DFT results

When orthorhombic K2P2Si [No. 72] is calculated with DD-PBE0, the calculated largest energy gap near the Fermi level is 2.393 eV and the calculated gap between the highest occupied and lowest unoccupied levels is 2.393 eV. When the (001) surface of Sc5Sb4Te [I4/m] (11.6 Å film) is calculated with TASK, the work function is 3.4 eV. We ran r2SCAN+SOC on hexagonal Cd2Th(10-11) [No. 191] (8.0 Å thick layer) and found that its work function is 3.6 eV. We ran r2SCAN meta-GGA on KTcO3 [P21/m] and found that its unit-cell parameter a is 5.812 angstrom, its b lattice parameter is 5.360 angstrom and its unit-cell edge length c is 6.908 angstrom. When W substituting for Ta in TaNb2Rh3 [P4/mmm] (1 in 4) is calculated with DFT (PBEsol), the DOS near E_F (about ±0.4 eV) is 0.773 states/eV per atom. When a molybdenum-on-copper substitution in stannite-type CZGeS (1 of 10 replaced) is calculated with HSE06 hybrid DFT (remark: doubtful), the calculated largest energy gap near the Fermi level is 0.652 eV. Measurements on undoped Cu2ZnGeS4 (stannite, I-42m) find a band gap of 2.25 eV (300 K, direct). We ran DFT (PBEsol) on trigonal Al11Co [No. 164] and found that its DOS near E_F (about ±0.4 eV) is 0.480 states/eV per atom, its spin polarisation of the electronic states near the Fermi level is -8.38 % and its maximum atom-resolved spin moment is 0.579 μ_B. When monoclinic LaNi4Y2Zn2(010) [No. 12] (8.2 Å thick layer) is calculated with HSE06 hybrid DFT, the work function is 3.3 eV.